First-principles data

Crystal; System; Functional; Remark; lg θeq for molecular adsorption at 250 °C, with no reactions considered
amorphous SiO2 with 4.1 OH per nm²; dicobalt hexacarbonyl tert-butylacetylene adsorbed, 1.45 nm² cell, gas at 10 Pa; transition-state theory on rev-vdW-DF2//r2SCAN+rVV10; "not checked against measurements; one patch of a glass that a learned potential made; the slab has a lower form"; -7.9
amorphous Al2O3 with 7.2 OH per nm², carrying the product of MoCl5 → MoCl4* + Cl* (with one of the surface's O pulled off it and onto the Mo in the product's settled form, so that the unit has no bond to the surface); H2 adsorbed, 1.11 nm² surface unit cell, gas-phase pressure of 10 Pa; transition-state theory on optB88-vdW//r2SCAN+rVV10; "not checked against measurements; one patch of a glass that a learned potential made; the precursor's own reaction is doubtful; the slab has a lower form"; -6.8
amorphous Si₃N₄ film surface with NH₂ and NH site densities of 4.3 and 4.3 nm⁻², respectively; pinacolborane adsorbed, 1.16 nm² surface unit cell, gas-phase pressure of 10 Pa; transition-state theory on rev-vdW-DF2//r2SCAN+rVV10; "not checked against measurements; one patch of a glass that a learned potential made; the slab has a lower form"; -6.9
pristine Cu(111); tetrakis(tert-butoxo)hafnium adsorbed, 1.48 nm² surface unit cell, gas-phase pressure of 10 Pa; transition-state theory on optB88-vdW//r2SCAN+rVV10; not checked against measurements; -5.6
pristine W(110); "tetrakis(ethylmethylamido)hafnium adsorbed on a full inhibitor layer of bis(dimethylamino)dimethylsilane (bound by SiMe2(NMe2)2 → SiC4H12N* + C2H6N*; 1.3 per nm²), 1.48 nm² surface unit cell, gas-phase pressure of 10 Pa"; transition-state theory on r2SCAN+rVV10; "not checked against measurements; with estimated vibrations"; -9.3
bare TiN(100); "tricarbonyl(2,3-dimethylbutadiene)ruthenium adsorbed on a full inhibitor layer of ethanol (bound by EtOH → C2H5O* + ½ H2; 6.7 per nm²), 1.78 nm² cell, gas at 10 Pa"; transition-state theory on rev-vdW-DF2//r2SCAN+rVV10; "not checked against measurements; with estimated vibrations"; -11.8
amorphous HfO2 with 6.7 OH per nm²; "dimethylbis(methylcyclopentadienyl)hafnium adsorbed on a full inhibitor layer of (dimethylamino)trimethylsilane (bound by SiMe3(NMe2) + H* → SiC3H9* + C2H7N; 2.5 per nm²), 1.19 nm² cell, gas at 10 Pa"; transition-state theory on optB88-vdW//r2SCAN+rVV10; "not checked against measurements; one patch of a glass that a learned potential made; with estimated vibrations"; -5.6
bare Ru(0001); "bis(ethylcyclopentadienyl)ruthenium adsorbed on a full inhibitor layer of C6H6 (bound by C6H6 → C6H6*; 2.5 per nm²), 1.57 nm² cell, gas at 10 Pa"; transition-state theory on optB88-vdW//r2SCAN+rVV10; "not checked against measurements; with estimated vibrations"; -6.0